DFT results

We ran HSE06 on the N–vacancy complex (NO–VMg) in rock-salt magnesium monoxide (charge +1, spin 1, about Cs symmetry, nucleus: O with 6 Mg at 2.07 to 2.15 Å, 3.95 Å from the atom with the most spin, mean of 2 alike) and found that its ¹⁷O HFC principal value A<sub>ii</sub> (lowest in magnitude) is -0.15 MHz, its ¹⁷O A-tensor eigenvalue of intermediate magnitude is -0.20 MHz, its largest-magnitude principal value of the ¹⁷O hyperfine tensor is -1.39 MHz and its core correction A<sub>1c</sub> to the ¹⁷O Fermi-contact hyperfine coupling is 0.20 MHz.
When an Au-for-Ga substitution (AuGa) in beta-gallia (space group C2/m) (charge -1, spin 1/2, on the Ga site with 6 O at a mean 2.00 Å, about C1 symmetry, nucleus: O with 2 Ga at 1.81 to 1.91 Å and 1 Au at 2.15 Å, 2.15 Å from the atom with the most spin) is calculated with HSE06, the ¹⁷O HFC principal value A<sub>ii</sub> (lowest in magnitude) is -45.0 MHz, the ¹⁷O A-tensor eigenvalue of intermediate magnitude is -45.2 MHz, the largest-magnitude principal value of the ¹⁷O hyperfine tensor is -109 MHz and the core correction A<sub>1c</sub> to the ¹⁷O Fermi-contact hyperfine coupling is 17.4 MHz.
When Cr on Ge's site in rutile GeO2 (space group P42/mnm) (charge +1, spin 1/2, about D2h symmetry, nucleus: O with 3 Ge at 1.88 to 1.90 Å, 3.44 Å from the atom with the most spin, mean of 4 alike) is calculated with HSE06, the ¹⁷O HFC principal value A<sub>ii</sub> (lowest in magnitude) is -1.39 MHz, the ¹⁷O A-tensor eigenvalue of intermediate magnitude is -2.10 MHz, the largest-magnitude principal value of the ¹⁷O hyperfine tensor is -3.89 MHz and the core correction A<sub>1c</sub> to the ¹⁷O Fermi-contact hyperfine coupling is -0.02 MHz.
When the Mg–Si complex (MgHf–SiHf) in m-hafnium dioxide (charge -1, spin 1/2, about C1 symmetry, nucleus: O with 1 O at 2.08 Å and 3 Hf at 2.09 to 2.15 Å, 2.08 Å from the atom with the most spin) is calculated with HSE06 (remark: this charge is never the stable one), the ¹⁷O HFC principal value A<sub>ii</sub> (lowest in magnitude) is -6.35 MHz, the ¹⁷O A-tensor eigenvalue of intermediate magnitude is -7.00 MHz, the largest-magnitude principal value of the ¹⁷O hyperfine tensor is -226 MHz and the core correction A<sub>1c</sub> to the ¹⁷O Fermi-contact hyperfine coupling is 62.5 MHz.
When the Ge–Ge complex (GeZr–GeZr) in monoclinic zirconium oxide (charge +1, spin 1/2, about Ci symmetry, nucleus: O with 3 Zr at 2.09 to 2.19 Å, 2.5 Å from the atom with the most spin, mean of 2 alike) is calculated with HSE06, the ¹⁷O HFC principal value A<sub>ii</sub> (lowest in magnitude) is -2.16 MHz, the ¹⁷O A-tensor eigenvalue of intermediate magnitude is -2.37 MHz, the largest-magnitude principal value of the ¹⁷O hyperfine tensor is -10.6 MHz and the core correction A<sub>1c</sub> to the ¹⁷O Fermi-contact hyperfine coupling is 2.07 MHz.
When the Si–Ti complex (SiHf–TiHf) in hafnon (hafnium(IV) silicate) (charge +1, spin 1/2, about C1 symmetry, nucleus: O with 1 Si at 1.64 Å and 2 Hf at 2.14 to 2.24 Å, 2.54 Å from the atom with the most spin) is calculated with HSE06, the ¹⁷O HFC principal value A<sub>ii</sub> (lowest in magnitude) is -0.74 MHz, the ¹⁷O A-tensor eigenvalue of intermediate magnitude is -1.24 MHz, the largest-magnitude principal value of the ¹⁷O hyperfine tensor is -47.6 MHz and the core correction A<sub>1c</sub> to the ¹⁷O Fermi-contact hyperfine coupling is 12.8 MHz.
When the F–H complex (F<sub>O</sub>–H<sub>i</sub>) in zircon-type ZrSiO<sub>4</sub> (charge +1, spin 1/2, about C1 symmetry, nucleus: O with 1 Si at 1.61 Å and 2 Zr at 2.21 to 2.23 Å, 2.21 Å from the atom with the most spin) is calculated with HSE06 (remark: this charge is never the stable one), the ¹⁷O HFC principal value A<sub>ii</sub> (lowest in magnitude) is -1.30 MHz, the ¹⁷O A-tensor eigenvalue of intermediate magnitude is 4.45 MHz, the largest-magnitude principal value of the ¹⁷O hyperfine tensor is 4.89 MHz and the core correction A<sub>1c</sub> to the ¹⁷O Fermi-contact hyperfine coupling is 0.78 MHz.
When a Mg-for-Al substitution (MgAl) in sapphire (aluminium oxide) (charge +1, spin 1, about C1 symmetry, nucleus: O with 4 Al at 1.88 to 2.04 Å, 7.21 Å from the atom with the most spin) is calculated with HSE06, the ¹⁷O HFC principal value A<sub>ii</sub> (lowest in magnitude) is 3.80 MHz, the ¹⁷O A-tensor eigenvalue of intermediate magnitude is 3.82 MHz, the largest-magnitude principal value of the ¹⁷O hyperfine tensor is -42.7 MHz and the core correction A<sub>1c</sub> to the ¹⁷O Fermi-contact hyperfine coupling is 13.0 MHz.
We ran HSE06 on the Ge–Ge complex (GeLa–GeLa) in hexagonal lanthanum(III) oxide (charge +1, spin 1/2, about C1 symmetry, nucleus: O with 5 La at 2.42 to 2.82 Å, 3.31 Å from the atom with the most spin, mean of 2 alike) (remark: this charge is never the stable one) and found that its ¹⁷O HFC principal value A<sub>ii</sub> (lowest in magnitude) is -6.49 MHz, its ¹⁷O A-tensor eigenvalue of intermediate magnitude is -6.54 MHz, its largest-magnitude principal value of the ¹⁷O hyperfine tensor is -17.6 MHz and its core correction A<sub>1c</sub> to the ¹⁷O Fermi-contact hyperfine coupling is 3.02 MHz.
When the Hf–Hf complex (HfSi–HfSi) in alpha-quartz silicon(IV) oxide (charge +1, spin 1/2, about C1 symmetry, nucleus: O with 2 Hf at 2.08 to 2.14 Å, with the most spin) is calculated with HSE06, the ¹⁷O HFC principal value A<sub>ii</sub> (lowest in magnitude) is 85.0 MHz, the ¹⁷O A-tensor eigenvalue of intermediate magnitude is 86.3 MHz, the largest-magnitude principal value of the ¹⁷O hyperfine tensor is -296 MHz and the core correction A<sub>1c</sub> to the ¹⁷O Fermi-contact hyperfine coupling is 108 MHz.
When the H–H complex (H<sub>i</sub>–H<sub>i</sub>) in cubic yttrium(III) oxide (charge +1, spin 1/2, about C1 symmetry, nucleus: O with 4 Y at 2.21 to 2.33 Å, 2.55 Å from the atom with the most spin) is calculated with HSE06 (remark: this charge is never the stable one), the ¹⁷O HFC principal value A<sub>ii</sub> (lowest in magnitude) is -2.99 MHz, the ¹⁷O A-tensor eigenvalue of intermediate magnitude is -3.07 MHz, the largest-magnitude principal value of the ¹⁷O hyperfine tensor is -29.0 MHz and the core correction A<sub>1c</sub> to the ¹⁷O Fermi-contact hyperfine coupling is 7.19 MHz.
When a Mo-for-Zn substitution (MoZn) in zincite (zinc monoxide) (charge +2, spin 1, about C3v symmetry, nucleus: O with 3 Zn at 2.03 Å and 1 Mo at 2.08 Å, 2.08 Å from the atom with the most spin) is calculated with HSE06, the ¹⁷O HFC principal value A<sub>ii</sub> (lowest in magnitude) is -3.26 MHz, the ¹⁷O A-tensor eigenvalue of intermediate magnitude is -3.26 MHz, the largest-magnitude principal value of the ¹⁷O hyperfine tensor is 6.28 MHz and the core correction A<sub>1c</sub> to the ¹⁷O Fermi-contact hyperfine coupling is 3.31 MHz.
We ran HSE06 on the Al–N complex (AlZr–NO) in hafnium zirconate (HfZrO<sub>4</sub>) (space group Pc) (polar orthorhombic phase, Hf and Zr in alternate (001) planes, charge -1, spin 1/2, on the O site with 1 Hf and 2 Zr at a mean 2.11 Å, about C1 symmetry, nucleus: O with 1 Al at 2.01 Å, 1 Zr at 2.01 Å and 1 Hf at 2.12 Å, 2.64 Å from the atom with the most spin) and found that its ¹⁷O HFC principal value A<sub>ii</sub> (lowest in magnitude) is -3.42 MHz, its ¹⁷O A-tensor eigenvalue of intermediate magnitude is -3.55 MHz, its largest-magnitude principal value of the ¹⁷O hyperfine tensor is -15.3 MHz and its core correction A<sub>1c</sub> to the ¹⁷O Fermi-contact hyperfine coupling is 2.96 MHz.
We ran HSE06 on Ag on Ti's site in tetragonal SrTiO3 (space group I4/mcm) (charge 0, spin 1/2, about C1 symmetry, nucleus: O with 1 Ti at 1.87 Å, 1 Ag at 2.10 Å and 3 Sr at 2.57 to 2.78 Å, 2.1 Å from the atom with the most spin) (remark: this charge is never the stable one; some of the distortion may be the host's own) and found that its ¹⁷O HFC principal value A<sub>ii</sub> (lowest in magnitude) is -51.3 MHz, its ¹⁷O A-tensor eigenvalue of intermediate magnitude is -51.4 MHz, its largest-magnitude principal value of the ¹⁷O hyperfine tensor is -156 MHz and its core correction A<sub>1c</sub> to the ¹⁷O Fermi-contact hyperfine coupling is 29.7 MHz.
When N on O's site next to Zn on In's site in bixbyite In2O3 (space group Ia-3) (charge +2, spin 1, on the In site with 6 O at a mean 2.19 Å, about C1 symmetry, nucleus: O with 1 N at 1.26 Å, 1.26 Å from the atom with the most spin) is calculated with HSE06, the ¹⁷O HFC principal value A<sub>ii</sub> (lowest in magnitude) is 25.2 MHz, the ¹⁷O A-tensor eigenvalue of intermediate magnitude is -45.4 MHz, the largest-magnitude principal value of the ¹⁷O hyperfine tensor is -61.7 MHz and the core correction A<sub>1c</sub> to the ¹⁷O Fermi-contact hyperfine coupling is 42.8 MHz.
When an Os-for-Ti substitution (OsTi) in rutile titanium(IV) oxide (space group P4<sub>2</sub>/mnm) (charge +3, spin 1/2, about D2h symmetry, nucleus: O with 3 Ti at 1.93 to 2.00 Å, 3.5 Å from the atom with the most spin, mean of 4 alike) is calculated with HSE06, the ¹⁷O HFC principal value A<sub>ii</sub> (lowest in magnitude) is 0.55 MHz, the ¹⁷O A-tensor eigenvalue of intermediate magnitude is 0.59 MHz, the largest-magnitude principal value of the ¹⁷O hyperfine tensor is -1.53 MHz and the core correction A<sub>1c</sub> to the ¹⁷O Fermi-contact hyperfine coupling is 0.41 MHz.
When a Pd-for-Sn substitution (PdSn) in cassiterite (tin(IV) oxide) (charge +1, spin 1/2, about C2v symmetry, nucleus: O with 1 Pd at 1.95 Å and 2 Sn at 2.10 Å, 3.9 Å from the atom with the most spin) is calculated with HSE06, the ¹⁷O HFC principal value A<sub>ii</sub> (lowest in magnitude) is 5.76 MHz, the ¹⁷O A-tensor eigenvalue of intermediate magnitude is 11.8 MHz, the largest-magnitude principal value of the ¹⁷O hyperfine tensor is -18.8 MHz and the core correction A<sub>1c</sub> to the ¹⁷O Fermi-contact hyperfine coupling is 5.20 MHz.